DFT results

formula, system, method, remark, pK_a at 25 °C
acid ionization [Au(C₂HO₄)(H₂O)](aq) ⇌ H⁺(aq) + [Au(C₂O₄)(H₂O)]⁻(aq), "ligand, in any protonation state: oxalate", LC-ωPBE-D3(BJ)/SMD//B3LYP-D4 with no outer waters and a literature proton hydration energy, the same calculation in ωB97M-V/SMD missed its lab check; the method's mean absolute error on like measurements is 4.1 log units, 5.0